Q: What does r2SCAN molecular dynamics give for one impact of a neutral 5 eV H atom on pristine Si(100) in the p(2×2) asymmetric-dimer structure (normal impact on a slab at 0 K, aimed 0.1 Å away from the topmost Si, with a top Si atom 0.10 Å off the incident axis and another Si, 1.4 Å deep, 1.82 Å off it, signed depth from the topmost host atom, negative outward) (remark: one trajectory, not a mean)?
A: The distance from the impinging particle to its closest neighbor after 10.5 fs of simulation time is 2.02 Å, the distance from the impinging particle to its closest neighbor after 12.5 fs of simulation time is 2.69 Å and the distance from the impinging particle to its closest neighbor after 14.7 fs of simulation time is 3.38 Å.